Calculations on ordered Mg0.75Zn0.25Se (space group Pmn21, No. 31) (temperature: 300) with Boltzmann equation in r2SCAN yield a lattice thermal conductivity (κxx + κyy + κzz)/3 at 300 K (r2SCAN, BTE) of 12.32 W/(m·K), a smallest principal value of the lattice thermal conductivity tensor at 300 K from the Boltzmann transport equation with r²SCAN of 12.08 W/(m·K), a κph anisotropy ratio (max/min, 300 K, r2SCAN-BTE) of 1.04, a mean fractional phonon linewidth ⟨Γ/ω⟩ at T = 300 K from r²SCAN of 0.8 % and a r2SCAN coherence fraction κC/(κP + κC) at 300 K of 1.10 %.
With r2SCAN+rVV10, we obtain for HgCu3Te2 (space group C2/m, No. 12) a volume of 22 Å3/atom.
With r2SCAN+rVV10, we obtain for Fe7Al3 (space group R-3m) a maximum local moment m_max of 2.68 μ_B, a Js of 1.63 T, an absolute value of the spin polarization at EF of 65 % and an energy gain of the FM state over the most stable alternative spin configuration of 24 meV per magnetic atom.
With Boltzmann equation in the hybrid HSE06+D3, we obtain for molybdenum(III) bromide (MoBr3) (space group P63/mcm, No. 193) (temperature: 300) (remark: without scattering by spins) an average lattice thermal conductivity at 300 K from the Boltzmann transport equation (HSE06) of 2.37 W/(m·K), a κL along the lowest-κ direction at 300 K (HSE06, BTE) of 0.65 W/(m·K) and a κL anisotropy (max/min) at 300 K from the HSE06 phonon BTE of 8.97.
With r²SCAN, we obtain for Cu3NaS3 (space group R-3, No. 148) an elastic shear modulus of 19 GPa and a Young's modulus of elasticity of 49 GPa.
Calculations on Mg2HgS3 (space group Fdd2) with G0W0 from r2SCAN (with r2SCAN's spin-orbit coupling added) yield a minimum vertical band gap from one-shot GW with spin-orbit coupling of 3.29 eV and a calculated ΔEg (direct minus fundamental, SOC-corrected G0W0) of 0.00 eV.
Calculations on Ti3Sn (space group Cmcm) with r2SCAN+rVV10 yield a total magnetic moment per atom of 0.0 Bohr magnetons per atom.
With r2SCAN with the coupling to phonons, we obtain for ZrTaC2 (space group R-3m) an electronic heat capacity coefficient γel (r2SCAN functional) of 4.05 mJ/(mol K²).
With phonons alone in r2SCAN, at 300 K, we obtain for Nb2B (space group I4/m, No. 87) an electronic mean free path ℓ at T = 300 K from r²SCAN, with any spin–orbit coupling correction included of 4.7 nm and a phonon-limited electrical resistivity at 300 K of 29.05 micro-ohm cm.
Calculations on the (100) surface of Cr5Si (space group Cmmm) with r²SCAN yield a work function of 4.8 eV.
Calculations on CdSr2P2 (space group Cmc21, No. 36) with r2SCAN with independent particles and HSE06's gap, at long wavelengths yield a long-wavelength birefringence in the independent-particle approximation of 0.031 and a n(0) (IPA) of 2.83.
With r2SCAN+U+rVV10, Reuss's bound at 300 K, we obtain for MnKBr3 (space group Pnma, No. 62) a KR (300 K, r2SCAN+U) of 21.0 GPa.